Simulation summary

Q: What does LDA give for BeHgS2 in I-42d?
A: The calculated smallest direct gap is 1.352 eV.